Relaxed structures from a DFT study of a Ga vacancy near the interface of SiO2 on the polar faces of GaN

They can include metastable forms and reference structures, such as a clean host or a free molecule. Learned potentials proposed many of the starting structures, and made any amorphous part.

A periodic cell (Ga78H6N75O73Si33, charge +1), relaxed in r2SCAN:
265
Lattice="11.4786 0 0 -0.4415 11.4701 0 0.483 -0.349 25.1699" pbc="T T T"
N 2.298 8.862 0.408
N 8.448 7.205 0.515
N 4.583 11.121 0.617
N 9.368 4.188 0.707
N 3.219 5.726 0.682
N 0.098 6.48 0.678
N 5.399 8.013 0.691
N 6.234 4.885 0.75
N 10.701 9.566 0.829
N 1.879 0.46 0.854
N 10.303 1.194 0.922
N 7.186 1.93 0.917
N 0.999 3.469 0.858
N 7.709 10.358 0.857
N 4.097 2.726 0.979
Ga 1.871 7.066 1.166
Ga 10.244 7.735 1.233
Ga 4.061 9.352 1.206
Ga 11.112 4.746 1.344
Ga 7.999 5.437 1.266
Ga 7.189 8.549 1.324
Ga 1.023 10.087 1.307
Ga 6.746 0.117 1.395
Ga 3.706 0.887 1.356
Ga 8.967 2.439 1.445
Ga 2.752 4.006 1.429
Ga 4.979 6.206 1.362
Ga 0.556 1.701 1.506
Ga 5.867 3.192 1.532
Ga 9.444 10.892 1.495
N 1.888 7.051 3.123
N 10.256 7.772 3.24
N 4.071 9.313 3.23
N 3.665 0.902 3.35
N 11.143 4.736 3.322
N 8.039 5.5 3.269
N 4.952 6.263 3.32
N 7.186 8.533 3.287
N 1.022 10.055 3.285
N 6.733 0.122 3.364
N 0.581 1.671 3.434
N 8.942 2.448 3.407
N 2.751 4.003 3.379
N 9.411 10.845 3.424
N 5.851 3.2 3.452
Ga 0.167 6.54 3.828
Ga 3.155 5.822 3.893
Ga 8.514 7.262 3.932
Ga 5.407 8.054 3.915
Ga 2.326 8.755 3.878
Ga 10.736 9.54 3.937
Ga 1.906 0.358 3.97
Ga 10.279 1.171 4.025
Ga 7.175 1.907 4.016
Ga 4.062 2.699 4.007
Ga 0.988 3.473 3.991
Ga 9.37 4.256 3.963
Ga 6.286 5.01 3.981
Ga 7.626 10.317 3.97
Ga 4.52 11.075 3.964
N 0.451 6.609 5.827
N 1.896 0.289 5.933
N 0.986 3.439 5.929
N 9.402 4.297 5.925
N 6.226 5.045 5.94
N 2.943 6.018 5.873
N 8.577 7.272 5.906
N 5.435 8.052 5.894
N 2.251 8.465 5.876
N 10.746 9.552 5.894
N 7.626 10.322 5.928
N 4.48 11.039 5.94
N 10.28 1.162 5.973
N 7.151 1.924 5.958
N 4.022 2.758 5.968
N 1.874 7.024 6.341
Ga 8.943 2.468 6.536
Ga 11.212 4.76 6.544
Ga 10.362 7.791 6.546
Ga 9.409 10.816 6.547
Ga 6.727 0.112 6.57
Ga 3.624 0.903 6.564
Ga 0.597 1.63 6.57
Ga 5.83 3.234 6.562
Ga 2.678 4.077 6.577
Ga 8.03 5.527 6.592
Ga 4.895 6.332 6.59
Ga 7.216 8.541 6.571
Ga 4.071 9.227 6.595
Ga 1.01 9.97 6.602
N 6.75 0.124 8.523
N 3.637 0.916 8.509
N 0.625 1.651 8.523
N 8.932 2.468 8.46
N 5.835 3.236 8.503
N 2.704 4.09 8.51
N 11.194 4.772 8.476
N 8.019 5.514 8.549
N 4.928 6.288 8.543
N 10.345 7.77 8.488
N 7.218 8.543 8.532
N 9.449 10.798 8.494
N 4.085 9.266 8.553
N 1.058 10.008 8.567
Ga 10.273 1.17 9.014
Ga 0.32 6.567 9.034
Ga 7.161 1.949 9.125
Ga 4.037 2.756 9.067
Ga 9.389 4.246 9.119
Ga 4.521 11.113 9.125
Ga 1.922 0.357 9.239
Ga 0.979 3.454 9.201
Ga 6.242 4.991 9.242
Ga 8.55 7.274 9.195
Ga 5.473 8.029 9.222
Ga 2.316 8.618 9.203
Ga 10.763 9.533 9.225
Ga 7.679 10.338 9.168
Ga 3.155 5.856 9.258
N 10.234 1.181 10.885
N 3.98 2.765 10.947
N 0.259 6.523 10.898
N 7.125 1.958 11.07
N 9.366 4.211 11.052
N 7.745 10.367 11.108
N 4.533 11.145 11.101
N 0.9 3.421 11.21
N 6.217 4.96 11.245
N 3.225 5.766 11.169
N 8.527 7.27 11.164
N 5.497 8.051 11.229
N 2.383 8.776 11.156
N 1.933 0.394 11.285
N 10.797 9.484 11.254
Ga 4.137 9.339 11.515
Ga 11.11 4.84 11.61
Ga 6.802 0.159 11.694
Ga 3.753 1.048 11.745
Ga 0.432 1.56 11.716
Ga 8.925 2.418 11.654
Ga 5.72 3.12 11.728
Ga 10.36 7.59 11.687
Ga 9.539 10.908 11.681
Ga 2.713 3.985 11.821
Ga 8.024 5.45 11.759
Ga 1.9 6.993 11.891
Ga 7.286 8.618 11.887
Ga 1.099 10.031 11.945
Ga 4.933 6.271 11.987
O 10.62 6.047 13.047
O 10.973 0.341 13.176
O 4.885 2.047 13.2
H 2.705 3.897 13.341
O 6.644 -0.179 13.429
O 8.944 1.997 13.416
H 1.645 6.903 13.386
O 8.176 5.311 13.547
O 7.427 8.937 13.676
O 1.454 9.774 13.691
O 4.832 6.384 13.803
Si 9.831 0.94 14.248
Si 9.595 5.582 14.242
Si 7.083 10.356 14.398
O 8.507 11.128 14.727
Si 4.968 2.429 14.811
O 6.067 3.641 14.862
O 10.139 4.247 14.943
O 3.184 8.087 14.894
Si 2.396 9.5 14.959
O 3.554 10.652 14.956
Si 3.954 6.683 15.132
O 3.519 2.914 15.335
O 2.845 5.491 15.323
O 9.628 6.832 15.268
O 10.594 1.69 15.456
O 5.452 1.201 15.73
O 0.989 3.522 15.665
O 6.112 10.239 15.703
Si 10.903 3.217 15.926
Si 2.503 4.03 15.933
O 7.385 5.84 16.025
Si 4.75 11.084 15.975
Si 6.784 4.316 16.159
O 1.558 9.558 16.325
Si 8.529 6.948 16.439
O 4.804 6.805 16.544
O 7.907 3.292 16.698
O 8.196 8.526 16.653
O 10.511 9.87 16.852
O 5.623 4.449 17.288
O 10.359 3.364 17.46
O 2.62 4.114 17.519
Si 0.499 9.59 17.518
Si 9.031 9.651 17.489
O 4.244 10.814 17.484
O 8.118 10.974 17.675
Si 5.281 5.94 17.856
O 9.129 6.474 17.864
Si 8.83 3.205 18.04
O 0.521 8.164 18.309
O 0.911 10.795 18.54
O 6.615 6.43 18.685
O 8.595 1.82 18.819
Si 2.755 4.87 18.923
O 4.069 5.825 18.912
Si 4.888 -0.17 19.017
Si 8.021 0.321 18.986
O 9.386 9.198 19.012
O 6.43 0.288 19.139
O 8.366 4.363 19.086
Si 8.148 5.971 19.059
O 1.466 5.804 19.215
O 3.995 1.16 19.283
Si 0.997 7.303 19.6
O 2.923 3.663 19.965
O 4.043 10.051 19.999
Si 1.198 -0.131 20.066
O 2.272 8.059 20.244
O 1.641 1.414 20.278
Si 3.126 2.101 20.288
O 8.155 11.083 20.335
Si 9.436 10.105 20.363
O 8.611 6.619 20.458
O 10.704 11.096 20.502
O 11.243 7.14 20.664
Si 2.882 9.39 20.931
O 1.703 10.489 21.059
Si 9.776 7.367 21.298
O 9.474 8.951 21.483
O 3.945 2.185 21.679
O 5.349 0.037 22.332
O 3.253 8.95 22.463
Si 4.824 1.471 22.808
O 9.669 6.753 22.828
O 5.732 8.962 23.421
O 4.927 4.468 23.462
O 11.058 4.561 23.531
O 2.322 5.04 23.535
O 1.124 7.644 23.491
O 6.034 2.226 23.597
O 9.75 2.212 23.637
O 8.356 4.415 23.64
O 6.973 6.56 23.655
O 7.786 -0.244 23.82
O 1.112 1.201 23.751
O 4.277 6.904 23.787
O 8.318 8.632 23.842
Si 2.281 8.712 23.753
O 9.912 10.645 23.847
Ga 5.599 10.703 23.777
Ga 0.746 5.89 23.878
Si 8.528 7.046 23.936
O 1.613 10.201 23.869
O 3.695 1.02 23.959
Si 9.78 3.757 24.044
Ga 6.597 3.994 23.957
Ga 10.847 0.89 24.107
Si 3.779 5.371 24.05
Si 5.733 7.554 24.081
Si 2.301 0.277 24.257
Si 8.44 10.166 24.251
H 1.492 3.056 25.004
H 11.127 9.347 24.983
H 7.64 1.549 25.059
H 4.666 2.396 25.133

A periodic cell (Ga78H6N75O73Si33, charge +1), relaxed in r2SCAN:
265
Lattice="11.4786 0 0 -0.4415 11.4701 0 0.483 -0.349 25.1699" pbc="T T T"
N 2.289 8.85 0.44
N 8.443 7.205 0.508
N 4.576 11.116 0.611
N 9.361 4.185 0.704
N 3.204 5.738 0.722
N 0.103 6.483 0.716
N 5.395 8.013 0.691
N 0.995 3.467 0.846
N 6.23 4.886 0.755
N 10.695 9.566 0.825
N 7.705 10.356 0.847
N 1.872 0.46 0.852
N 10.297 1.191 0.91
N 7.176 1.929 0.904
N 4.09 2.727 0.976
Ga 10.237 7.738 1.246
Ga 4.055 9.348 1.22
Ga 7.997 5.438 1.266
Ga 1.861 7.068 1.263
Ga 7.183 8.55 1.322
Ga 1.015 10.087 1.318
Ga 6.741 0.114 1.385
Ga 3.7 0.885 1.351
Ga 8.959 2.433 1.435
Ga 2.742 4.003 1.438
Ga 11.107 4.738 1.351
Ga 4.976 6.209 1.375
Ga 0.548 1.703 1.499
Ga 5.86 3.191 1.53
Ga 9.439 10.89 1.491
N 10.232 7.778 3.238
N 4.072 9.314 3.227
N 3.659 0.89 3.34
N 11.126 4.711 3.309
N 8.037 5.498 3.263
N 4.961 6.262 3.321
N 1.874 7.044 3.258
N 7.174 8.537 3.283
N 1.007 10.06 3.286
N 6.732 0.119 3.35
N 0.567 1.669 3.425
N 8.931 2.434 3.392
N 5.846 3.194 3.448
N 2.742 3.981 3.375
N 9.402 10.843 3.419
Ga 0.098 6.513 3.914
Ga 8.494 7.262 3.936
Ga 5.398 8.053 3.924
Ga 10.727 9.537 3.946
Ga 1.895 0.365 3.969
Ga 10.269 1.167 4.022
Ga 7.169 1.9 4.008
Ga 4.059 2.683 4.005
Ga 0.978 3.468 3.991
Ga 9.356 4.239 3.957
Ga 6.29 5.003 3.982
Ga 3.182 5.781 3.979
Ga 2.329 8.797 3.967
Ga 7.62 10.316 3.969
Ga 4.523 11.075 3.962
N -0.084 6.449 5.822
N 1.876 0.376 5.929
N 7.15 1.915 5.949
N 0.975 3.445 5.933
N 9.327 4.224 5.916
N 6.29 5.005 5.936
N 3.319 5.66 5.879
N 8.482 7.281 5.906
N 5.425 8.057 5.907
N 2.389 8.98 5.88
N 10.733 9.559 5.906
N 7.625 10.326 5.931
N 4.543 11.101 5.933
N 10.267 1.157 5.974
N 4.057 2.683 5.962
Ga 8.918 2.437 6.542
Ga 11.128 4.718 6.524
Ga 10.271 7.799 6.539
Ga 6.749 0.128 6.578
Ga 3.63 0.879 6.564
Ga 0.57 1.662 6.573
Ga 5.837 3.218 6.558
Ga 2.713 4.002 6.57
Ga 8.045 5.517 6.594
Ga 4.959 6.296 6.591
Ga 7.177 8.559 6.581
Ga 4.103 9.303 6.595
Ga 0.995 10.056 6.597
Ga 9.403 10.816 6.55
N 6.763 0.136 8.535
N 3.637 0.894 8.518
N 0.599 1.665 8.531
N 8.914 2.445 8.47
N 5.839 3.225 8.507
N 2.712 4 8.514
N 11.133 4.702 8.477
N 10.255 7.801 8.497
N 7.193 8.558 8.545
N 9.431 10.806 8.503
N 8.03 5.507 8.558
N 4.996 6.275 8.556
N 1.935 7.049 8.582
N 4.136 9.32 8.567
N 1.009 10.097 8.572
Ga 0.151 6.515 8.921
Ga 10.261 1.167 9.025
Ga 7.16 1.945 9.139
Ga 4.05 2.717 9.066
Ga 9.363 4.211 9.126
Ga 3.224 5.761 9.15
Ga 2.343 8.818 9.135
Ga 4.548 11.137 9.142
Ga 1.903 0.4 9.243
Ga 0.971 3.449 9.19
Ga 6.268 4.976 9.243
Ga 8.505 7.282 9.2
Ga 5.463 8.031 9.228
Ga 10.743 9.546 9.218
Ga 7.673 10.341 9.181
N 0.252 6.53 10.836
N 10.234 1.185 10.901
N 3.992 2.759 10.952
N 7.128 1.958 11.088
N 9.364 4.205 11.064
N 3.23 5.773 11.115
N 2.382 8.812 11.111
N 7.743 10.367 11.128
N 4.54 11.158 11.124
N 0.908 3.43 11.223
N 8.515 7.271 11.174
N 5.492 8.055 11.243
N 1.932 0.416 11.298
N 6.223 4.953 11.254
N 10.795 9.491 11.258
Ga 4.144 9.352 11.51
Ga 11.11 4.836 11.587
Ga 6.806 0.164 11.719
Ga 0.428 1.567 11.729
Ga 8.923 2.416 11.674
Ga 5.726 3.119 11.738
Ga 1.905 7.019 11.748
Ga 10.351 7.61 11.656
Ga 9.535 10.912 11.693
Ga 3.755 1.05 11.761
Ga 2.726 3.991 11.775
Ga 8.025 5.45 11.763
Ga 7.281 8.62 11.903
Ga 1.092 10.053 11.932
Ga 4.942 6.271 11.964
O 10.664 6.07 13.02
O 10.976 0.34 13.19
O 4.889 2.038 13.206
H 2.772 3.987 13.309
H 1.674 6.945 13.269
O 8.938 1.986 13.434
O 6.651 -0.175 13.454
O 8.215 5.31 13.546
O 7.414 8.928 13.695
O 1.471 9.782 13.672
O 4.832 6.355 13.783
Si 9.637 5.59 14.223
Si 9.831 0.932 14.261
Si 7.087 10.35 14.417
O 8.518 11.113 14.738
Si 4.98 2.427 14.811
O 6.079 3.64 14.848
O 3.173 8.07 14.831
O 10.194 4.253 14.91
Si 2.405 9.495 14.943
O 3.57 10.636 14.958
Si 3.944 6.669 15.1
O 3.528 2.926 15.316
O 2.815 5.488 15.271
O 9.659 6.832 15.255
O 10.587 1.687 15.47
O 5.445 1.202 15.742
O 1.005 3.489 15.671
O 6.119 10.241 15.726
Si 10.912 3.215 15.922
Si 2.506 4.03 15.919
O 7.388 5.863 15.997
Si 4.753 11.081 15.987
Si 6.797 4.334 16.135
O 1.572 9.529 16.31
Si 8.545 6.957 16.415
O 4.777 6.796 16.518
O 8.222 8.536 16.627
O 7.926 3.316 16.672
O 10.536 9.875 16.848
O 5.636 4.462 17.266
O 10.363 3.385 17.451
O 2.644 4.154 17.497
Si 0.522 9.58 17.515
Si 9.053 9.657 17.475
O 4.236 10.804 17.49
O 8.144 10.984 17.659
Si 5.284 5.948 17.837
O 9.136 6.476 17.842
Si 8.832 3.22 18.026
O 0.532 8.155 18.305
O 0.95 10.782 18.532
O 6.62 6.451 18.651
O 8.588 1.832 18.794
Si 2.77 4.88 18.918
O 4.086 5.835 18.908
Si 4.899 -0.184 19.024
Si 8.035 0.325 18.97
Si 8.15 5.986 19.038
O 9.392 9.196 18.998
O 6.445 0.268 19.121
O 8.359 4.376 19.068
O 1.479 5.804 19.221
O 4.017 1.153 19.289
Si 1.002 7.301 19.605
O 2.942 3.657 19.937
O 4.056 10.04 20.008
Si 1.22 -0.135 20.055
O 2.273 8.062 20.249
O 1.654 1.413 20.257
Si 3.139 2.099 20.281
Si 9.449 10.106 20.349
O 8.177 11.096 20.318
O 8.608 6.633 20.436
O 10.723 11.089 20.475
O 11.24 7.137 20.657
Si 2.891 9.386 20.945
O 1.72 10.496 21.063
Si 9.772 7.369 21.291
O 9.48 8.956 21.471
O 3.946 2.192 21.677
O 5.342 0.036 22.331
O 3.252 8.937 22.474
Si 4.82 1.472 22.808
O 9.651 6.75 22.813
O 5.725 8.955 23.413
O 4.908 4.462 23.514
O 11.05 4.584 23.546
O 1.121 7.639 23.501
O 6.034 2.23 23.585
O 9.761 2.221 23.623
O 8.351 4.415 23.638
O 2.315 5.029 23.564
O 1.109 1.184 23.734
O 6.962 6.556 23.654
O 7.775 -0.249 23.811
O 4.263 6.904 23.802
O 8.31 8.63 23.829
Si 2.285 8.696 23.773
O 9.901 10.646 23.829
Ga 5.588 10.695 23.777
Ga 0.752 5.893 23.917
Si 8.518 7.044 23.931
O 1.626 10.19 23.877
O 3.691 1.021 23.956
Si 9.777 3.762 24.046
Ga 6.593 3.999 23.966
Ga 10.844 0.888 24.099
Si 3.763 5.376 24.09
Si 5.724 7.552 24.086
Si 8.433 10.164 24.242
Si 2.299 0.269 24.256
H 7.627 1.549 25.047
H 1.493 3.06 24.992
H 11.127 9.34 24.978
H 4.654 2.402 25.13

A periodic cell (Ga78H6N75O73Si33, charge +1), relaxed in r2SCAN:
265
Lattice="11.4786 0 0 -0.4415 11.4701 0 0.483 -0.349 25.1699" pbc="T T T"
N 8.386 7.192 0.524
N 2.225 8.835 0.466
N 4.509 11.096 0.623
N 9.304 4.176 0.741
N 3.133 5.732 0.749
N 0.037 6.47 0.746
N 5.33 7.994 0.701
N 6.157 4.871 0.773
N 1.805 0.445 0.866
N 10.231 1.173 0.923
N 7.102 1.912 0.917
N 0.916 3.464 0.893
N 10.625 9.536 0.858
N 7.635 10.338 0.851
N 4.015 2.712 0.995
Ga 3.992 9.329 1.238
Ga 7.922 5.424 1.273
Ga 1.786 7.053 1.306
Ga 10.174 7.71 1.302
Ga 7.114 8.533 1.328
Ga 0.947 10.072 1.329
Ga 6.671 0.094 1.397
Ga 3.633 0.867 1.367
Ga 8.886 2.412 1.437
Ga 11.039 4.743 1.418
Ga 4.907 6.197 1.395
Ga 0.48 1.685 1.512
Ga 5.787 3.174 1.547
Ga 2.675 3.993 1.46
Ga 9.367 10.872 1.495
N 3.996 9.294 3.238
N 7.945 5.476 3.269
N 4.881 6.246 3.337
N 1.79 7.023 3.31
N 10.173 7.737 3.314
N 7.088 8.52 3.287
N 0.935 10.04 3.293
N 6.65 0.094 3.361
N 3.585 0.869 3.36
N 0.494 1.643 3.438
N 8.848 2.405 3.392
N 2.673 3.966 3.395
N 11.055 4.718 3.395
N 9.322 10.82 3.423
N 5.765 3.174 3.466
Ga 8.393 7.239 3.932
Ga 5.313 8.034 3.949
Ga 10.655 9.527 3.95
Ga 1.824 0.336 3.986
Ga 10.191 1.145 4.021
Ga 7.084 1.873 4.017
Ga 3.981 2.661 4.03
Ga 0.916 3.437 4.005
Ga 9.252 4.21 3.95
Ga 6.197 4.984 4.003
Ga 3.11 5.767 4.008
Ga 2.262 8.783 3.982
Ga 7.539 10.294 3.977
Ga 4.445 11.047 3.987
Ga 0.048 6.504 4.075
N 1.802 0.312 5.945
N 0.909 3.389 5.938
N 9.181 4.169 5.895
N 3.206 5.667 5.905
N 8.324 7.257 5.889
N 5.304 8.03 5.936
N 2.292 8.909 5.887
N 10.647 9.552 5.903
N 7.533 10.3 5.939
N 10.184 1.136 5.97
N 7.04 1.873 5.956
N 3.958 2.664 5.988
N 6.166 4.985 5.958
N 4.444 11.055 5.962
N -0.121 6.433 6.083
Ga 8.804 2.388 6.536
Ga 10.97 4.575 6.455
Ga 10.058 7.827 6.473
Ga 9.31 10.802 6.549
Ga 6.648 0.09 6.594
Ga 3.546 0.851 6.593
Ga 0.498 1.606 6.574
Ga 5.742 3.192 6.577
Ga 2.625 4.003 6.607
Ga 7.925 5.488 6.586
Ga 4.837 6.272 6.648
Ga 7.048 8.54 6.592
Ga 3.979 9.259 6.644
Ga 0.921 9.989 6.626
Ga 0.045 6.473 8.195
N 11.039 4.618 8.42
N 10.142 7.804 8.446
N 3.57 0.868 8.545
N 0.543 1.61 8.522
N 8.829 2.402 8.457
N 5.764 3.202 8.523
N 7.926 5.487 8.54
N 9.357 10.784 8.496
N 6.669 0.09 8.55
N 2.642 4.006 8.55
N 4.817 6.254 8.626
N 7.084 8.533 8.552
N 3.974 9.231 8.63
N 0.964 10.027 8.605
Ga 10.196 1.145 9.014
Ga 7.082 1.909 9.146
Ga 3.98 2.698 9.101
Ga 9.273 4.183 9.077
Ga 0.908 3.407 9.159
Ga 8.424 7.261 9.167
Ga 10.678 9.525 9.194
Ga 7.602 10.311 9.182
Ga 4.456 11.076 9.176
Ga 1.845 0.355 9.267
Ga 6.17 4.962 9.261
Ga 5.368 8 9.282
Ga 3.098 5.695 9.415
N 1.428 6.885 9.398
Ga 2.212 8.757 9.387
N 0.588 6.622 10.679
N 10.221 1.179 10.884
N 3.989 2.753 10.985
N 9.393 4.213 10.995
N 7.131 1.953 11.089
N 8.56 7.271 11.116
N 7.739 10.356 11.12
N 4.539 11.15 11.149
N 0.918 3.411 11.163
N 10.82 9.507 11.235
N 1.922 0.406 11.32
N 6.253 4.94 11.264
N 3.276 5.714 11.329
N 5.51 8.039 11.292
N 2.425 8.822 11.316
Ga 11.185 4.868 11.365
Ga 10.446 7.62 11.467
Ga 8.934 2.433 11.649
Ga 4.19 9.355 11.631
Ga 6.812 0.162 11.723
Ga 0.416 1.57 11.715
Ga 8.069 5.452 11.708
Ga 9.53 10.903 11.675
Ga 3.751 1.042 11.781
Ga 5.734 3.109 11.755
Ga 2.708 3.928 11.895
Ga 7.323 8.604 11.904
Ga 5.002 6.243 12.043
Ga 2.005 7.014 12.028
Ga 1.094 10.068 12.037
O 10.731 6.122 12.777
O 10.977 0.337 13.16
O 4.919 2.035 13.225
O 8.946 2.004 13.409
H 2.567 3.67 13.391
O 6.215 11.252 13.45
O 8.334 5.317 13.481
H 1.561 6.892 13.47
O 7.488 8.93 13.693
O 1.43 9.844 13.793
O 4.972 6.368 13.856
Si 9.784 5.626 14.074
Si 9.849 0.958 14.234
Si 7.125 10.342 14.419
O 10.405 4.302 14.737
O 8.535 11.149 14.736
Si 5.061 2.442 14.823
O 6.164 3.655 14.787
O 3.288 8.127 14.761
Si 2.457 9.513 14.979
O 3.594 10.685 14.997
Si 4.034 6.725 15.122
O 9.786 6.84 15.144
O 2.913 5.537 15.288
O 10.65 1.735 15.399
O 3.65 2.972 15.39
O 5.542 1.214 15.747
O 1.122 3.492 15.661
O 6.158 10.228 15.729
Si 11.017 3.261 15.828
Si 2.603 4.079 15.934
O 7.476 5.919 15.905
Si 4.81 11.1 16.003
Si 6.875 4.396 16.054
Si 8.667 6.974 16.312
O 1.699 9.431 16.388
O 8.357 8.556 16.543
O 8.003 3.374 16.588
O 4.836 6.895 16.55
O 10.648 9.894 16.864
O 5.713 4.535 17.184
O 10.433 3.456 17.341
Si 9.146 9.665 17.445
O 2.68 4.23 17.514
O 4.304 10.83 17.513
Si 0.614 9.56 17.554
O 8.221 10.983 17.62
Si 5.37 5.999 17.819
O 9.234 6.487 17.75
Si 8.913 3.256 17.934
O 0.564 8.151 18.369
O 6.725 6.486 18.603
O 1.062 10.77 18.55
O 8.671 1.855 18.688
Si 8.121 0.351 18.918
Si 2.864 4.921 18.942
O 4.196 5.852 18.916
Si 4.982 -0.168 19.048
O 8.45 4.397 18.995
Si 8.255 6.01 18.962
O 9.436 9.195 18.976
O 6.532 0.287 19.111
O 4.102 1.167 19.333
O 1.586 5.84 19.309
Si 1.064 7.325 19.674
O 3.047 3.679 19.935
O 4.141 10.056 20.042
Si 1.297 -0.111 20.053
O 1.689 1.455 20.2
Si 3.185 2.118 20.281
O 2.314 8.133 20.296
Si 9.51 10.108 20.325
O 8.278 11.147 20.275
O 8.705 6.636 20.371
O 10.811 11.053 20.471
O 11.304 7.148 20.729
Si 2.956 9.446 20.991
O 1.825 10.597 21.098
Si 9.806 7.375 21.297
O 9.498 8.962 21.457
O 3.912 2.196 21.72
O 5.304 0.029 22.351
O 3.244 8.974 22.535
Si 4.775 1.458 22.841
O 9.611 6.743 22.81
O 5.702 8.935 23.426
O 4.846 4.446 23.548
O 1.094 7.619 23.512
O 5.983 2.217 23.626
O 10.994 4.576 23.575
O 2.254 5.009 23.593
O 9.701 2.216 23.655
O 8.299 4.412 23.677
O 6.916 6.542 23.666
O 7.719 -0.262 23.819
O 1.053 1.179 23.753
O 4.209 6.89 23.814
O 8.281 8.617 23.825
Si 2.239 8.691 23.797
O 9.848 10.637 23.846
Ga 5.533 10.67 23.796
Ga 0.697 5.883 23.947
Si 8.477 7.03 23.933
O 1.544 10.171 23.9
O 3.638 0.988 23.974
Ga 6.535 3.991 23.991
Ga 10.787 0.878 24.112
Si 9.726 3.756 24.08
Si 3.7 5.366 24.115
Si 5.673 7.532 24.098
Si 8.377 10.15 24.246
Si 2.237 0.252 24.269
H 1.399 3.078 25.037
H 11.054 9.289 25.008
H 7.542 1.532 25.06
H 4.578 2.391 25.149
